Computed values

According to rev-vdW-DF2//r²SCAN+rVV10, MoO2Cl2 adsorbed on a full inhibitor layer of 1,2,4-triazole (bound by triazole → C2H2N3* + ½ H2; 5.6 per nm²) on bare (100) face of TiN (surface cell area 1.78 nm²) (remark: not checked against measurements; its electronic state is in doubt) has a molecular adsorption energy (negative if bound) of -0.84 eV.
According to r²SCAN+rVV10, an antiparallel bilayer of InSe sliding from AbbA BaaB to AbbA CbbC stacking (sites labeled bottom to top, uppercase for anions and lowercase for cations) has a lattice constant (fixed at the lone layer's) of 4.005 Å.
At the B2GP-PLYP-D3(BJ)//ωB97X-D3(BJ) level, the gas-phase ion-pair formation e⁻ + Ir(CO)(PH3) → Ir(CO)⁻ + PH3⁺ + e⁻ (remark: not checked against measurements; includes a large, rough spin-orbit shift) shows a thermochemical threshold energy at 0 K of 10.10 eV.
According to r²SCAN+rVV10, V (single atom) / free-standing pristine 1L 1H-MoS2 (at the relaxed adatom position) (remark: this method missed its lab check) has a distance from the sheet's mid-plane of 2.83 Å.
At the RPBE at r²SCAN's lattice level, a nearest-neighbor O_N–H_i pair in w-aluminium nitride (charge 0, Cs symmetry, local vibrational mode: the 3rd highest of 3) shows a harmonic wavenumber of 1258 cm-1.
According to r²SCAN-D4//ωB97X-D3(BJ), the reactant complex for MoOF4(g) + Si(OH)2(OSiH3)2(g) → MoO(OSi(OH)(OSiH3)2)F3(g) + HF(g) (singlet; second reactant: a molecular model of a geminal silanol; surface modeled: silica) (remark: not checked against measurements) has an enthalpy at 298 K relative to the separated reactants of -73.2 kJ/mol.
According to r²SCAN+rVV10, EtSH adsorbed on α-cristobalite SiO2(101) with 2.4 OSiMe3 and 2.4 OH per nm² (coverage 0.61 per nm², intact) (remark: one of several forms of this termination) has a shortest hydrogen bond (S-H···O, from the adsorbate's H to the acceptor) of 2.23 Å.
According to ωB97M-V/SMD//B3LYP-D4 with 12 explicit outer waters and a learned potential's vibrations, the aqueous conversion of [In(C2H3O2)(OH)(H2O)4]⁺ (octahedral, singlet, ligand bound by 1 carboxyl O) to [In(C2H3O2)(OH)(H2O)5]⁺ (pentagonal bipyramidal, singlet, ligand bound by 1 carboxyl O) (balanced by liquid water; ligand, in any protonation state: acetate) (remark: not checked against measurements; unsure by about 10 kJ/mol) has a standard Gibbs energy change at 25 °C of 22.0 kJ/mol.